First-principles data

According to B2GP-PLYP-D3(BJ)//ωB97X-D3(BJ), the gas-phase dissociation Co(acac)(C2H4) → Co(acac) + C2H4 (acac: acetylacetonato) (remark: not checked against measurements; spin-contaminated; an electronic state is unsure) has a bond dissociation energy at 0 K of 1.77 eV. According to harmonic transition-state theory on RPBE//rev-vdW-DF2, the reaction HCl* → Cl* + H* on Ni-terminated δ-Ni2Si(100) (axes b < a < c) precovered with 5.7 Cl per nm² (1.05 nm² surface supercell) has a log10 of the reverse rate coefficient in s⁻¹ per surface site at 300 °C, for unit coverages of the reacting species of 8.0. According to HSE06-D3(BJ)//r2SCAN+rVV10, the etch step (*Ge)2(*GeH)Si(OH) + HF(g) + H2O(g) → (*Ge)2SiF(OH) + *GeH2 + H2O(g) (HF breaking the Si-Ge dimer bond, with H2O as the proton's relay) on Si0.5Ge0.5(100) with coadsorbed OH (on every dimer Si) and H (on every dimer Ge) in an alternating-side pattern along the row (1.22 nm² slab cell, reaction at the Si with starting bonds of 1.66 Å to O and 2.39, 2.39 and 2.46 Å to Ge, of which the 2.46 Å one is cleaved) (remark: r2SCAN+rVV10 missed its lab check on barriers; one random arrangement of the alloy) has an energy barrier from the adsorbed reactants to the transition state of 0.98 eV, a ΔE‡ measured from the separated reactants of -0.23 eV, an activation energy E_a of the reverse reaction from an intermediate of 1.58 eV and an effective activation energy E_a,eff (largest rise from any state to any subsequent state, desorption included) of 0.98 eV. According to optB86b-vdW on r2SCAN geometries, vacancy-assisted Ir migration in cubic OsAl (space group #221) (occupying the Os lattice site, associated with a missing Os atom) (remark: not checked against measurements; an upper bound; activation energies built on it missed their lab check) has a barrier to long-range 3D migration of 2.91 eV and a peak energy of the highest impurity–vacancy exchange step, measured from the most strongly bound impurity–vacancy pair of 2.84 eV. At the PBE0-D3(BJ)//ωB97X-D3(BJ) level, the appearance of TiCl3(thf)⁺ from gas-phase TiCl4(thf) by electron impact, with neutral Cl and 2 electrons as the other products (thf: tetrahydrofuran) (remark: not checked against measurements) shows a 0 K thermochemical threshold energy of 10.03 eV. At the optB86b-vdW on r2SCAN geometries level, In at an interstitial site in cubic NbC (space group #225) (remark: not checked against measurements; it pushes an atom of C off its site) shows an In defect formation energy (reference: elemental bulk In) of 10.80 eV. At the r2SCAN+rVV10 level, a surface O atom (bonded to H and 2 Hf; donating an H bond to Br; 0.2 Å below the adsorbate-free surface's top heavy atom) beside reacted HBr (split into Br (on Hf) and H (on O)) on hydroxylated monoclinic HfO2(001), with 7.6 bridging OH per nm² (coverage 0.95 per nm²) (remark: other products may be lower) shows an oxygen–hydrogen bond length of 0.97 Å, a shortest O-Hf bond distance of 2.10 Å, a maximum bond distance r_max(O–Hf) of 2.16 Å and a H···Br distance of the donated hydrogen bond of 2.43 Å. At the HSE06 level, a Re atom occupying an Al lattice site in cubic AlSb (space group #216) (remark: spin-orbit coupling matters here, and is left out; less sure for a partly filled d or f shell) shows a (0/1+) level relative to the valence band maximum of 0.25 eV, a donor ionization energy (0/1+) of 1.50 eV, an acceptor ionization energy (1-/0) of 1.39 eV and a (1-/0) level's depth below the conduction band minimum of 0.37 eV. According to HSE06, a Rh atom occupying a Si lattice site in 4H-SiC (4H polytype, charge 0, spin 1/2, on the hexagonal site of Si, about Cs symmetry, nucleus: C with 4 Si at 1.88 to 1.89 Å, 4.76 Å from the atom with the most spin) has an isotropic ¹³C hyperfine coupling constant of 14.9 MHz, a ¹³C anisotropic hyperfine parameter b (A∥ = a + 2b) of 1.89 MHz, a local spin population from Voronoi analysis of 0.019 electrons, a l = 0 projected spin population in the atom's PAW sphere of 0.002 electrons and a PAW-sphere p spin population of the atom of 0.010 electrons. At the PBEsol on HSE06 geometries level, a Ga atom occupying an Al lattice site neighboring a La atom occupying an Al lattice site in alpha-Al2O3 (charge -1, spin 1/2, about C1 symmetry, nucleus: Al with 6 O at 1.84 to 1.98 Å, 3.67 Å from the atom with the most spin) (remark: this charge is never the stable one) shows a local spin population from Voronoi analysis of 0.002 electrons. At the PBEsol on HSE06 geometries level, a Cd atom occupying a Ge lattice site in rutile GeO2 (space group #136) (charge -1, spin 1/2, about D2h symmetry, nucleus: Ge with 6 O at 1.79 to 1.93 Å, 3.48 Å from the atom with the most spin, mean of 4 alike) (remark: the isotropic part lacks core polarization) shows a ⁷³Ge isotropic HF parameter a of 0.58 MHz and an anisotropic ⁷³Ge hyperfine coupling constant b (A∥ = a + 2b) of -0.03 MHz. At the r²SCAN level, an O atom (bonded to 3 Ga; to 2 Ga without the defect; 2.72 Å from the defect) at an O vacancy with one H 3.0 Å away (charge -1; as H on metal; the missing O was bonded to 3 Ga; the metals nearest to the vacant site are Ga at 1.5 Å, Ga at 1.8 Å, Ga at 2.3 Å, Ga at 3.2 Å and Ga at 3.5 Å) in Ga2O3 with an amorphous structure (remark: such values missed their lab check; a learned potential made the glass; metals trap two of the electrons) shows a NQCC C_Q for ¹⁷O of 4.52 MHz and a quadrupolar asymmetry of 0.58. According to r²SCAN, the 11 O atoms (those within 4 Å of the defect) at an O vacancy holding one H (charge +1; as H on metal; the missing O was bonded to 2 In and 2 Zn; nearest metals Zn at 1.9 Å, In at 2.0 Å, Zn at 2.3 Å, In at 2.4 Å and Ga at 3.4 Å) in amorphous InGaZnO4 (cooled at 3 K/ps) (remark: not checked against measurements; a learned potential made the glass; without the cell's charged background, about 0.2 eV higher per unit of positive charge) has an average initial-state O 1s core-level binding energy shift relative to the same atoms in the defect-free structure of 0.21 eV. At the ωB97X-D3(BJ) level, the first-order saddle point on the gas-phase protolysis pathway from ZrCl4 + HBr to ZrBrCl3 + HCl (along the singlet reaction coordinate) shows a length of the forming H–Cl bond of 1.55 Å and a MBO(H···Cl) for the bond being formed of 0.44. According to harmonic transition-state theory on optB88-vdW//rev-vdW-DF2, ZrBr3(ads) → ZrBr2(ads) + Br(ads) on Al-terminated D023-ZrAl3(110) (remark: the same calculation in rev-vdW-DF2 missed its lab check on barriers) has a 200 °C forward rate constant, log10(k/s⁻¹) of 9.9, a 300 °C forward rate constant, log10(k/s⁻¹) of 10.4, a 400 °C forward rate constant, log10(k/s⁻¹) of 10.7 and a log10 of the reverse rate coefficient in s⁻¹ per surface site at 300 °C, for unit coverages of the reacting species of 7.9. At the r2SCAN+rVV10 level, the etch step *In + *OH + HF(g) → *In-F + H2O(g) (HF turning OH into H2O) on hydroxylated bixbyite In2O3(111) (3.4 bridging OH nm⁻²) (1.78 nm² supercell) (remark: not checked against measurements) shows a pre-reaction adsorption energy (negative = favorable) of -1.05 eV, a ΔE (separated reactants → separated products) of -0.41 eV, an energy of reaction for the most favourable site examined, with reactants and products at infinite separation of -0.41 eV and an energy change on forming the adsorbed products from the separated reactants of -1.33 eV.